Computed values

At the DFT-r2SCAN level, SrIrAl4 (space group Pmma) shows a net magnetic moment μ of 0.00 μ_B/atom.

At the r2SCAN+rVV10 level, Bi2CdGeS6 (space group Pmn2_1) shows a net magnetic moment μ of 0.00 μ_B/atom.

At the DFT-r2SCAN level, intermetallic Mn2Al (space group I4/mmm) shows a net magnetic moment μ of 0.00 μ_B/atom.

At the r2SCAN+rVV10 level, Cs3NaSe (space group Pm-3m) shows a cell volume per atom of 69.0 Å3/atom.

At the the study of adsorption in HSE06 (starting from r2SCAN's structures) level, a (130) slab of Ti2TaC3 (titanium tantalum carbide) (space group Immm) shows an adsorption energy E_ads of H at the HSE06 level of -0.18 eV.

According to DFT-r2SCAN, the (001) surface of LuIr2B2 (space group I4/mmm) (remark: on the Lu side of (001), nearest to B and Lu) has an adsorption energy ΔE_ads of CH4 dissociated into neighboring fragments, calculated with r2SCAN of -0.61 eV.

According to r2SCAN+D4, FrLi3Al8Sb4Te8 (space group P1) has a shear modulus μ of 20 GPa and an elastic modulus (E) of 50 GPa.

According to DFT-r2SCAN, Lu2N (space group P-6m2) (remark: the magnetic order is undecided) has a largest atom-resolved magnetic moment of 0.29 μB, a magnetization of 0.09 T, an absolute DOS spin polarization at EF of 12 % and an energy advantage of parallel spin alignment over the best alternative arrangement of 0.0 meV per magnetic atom.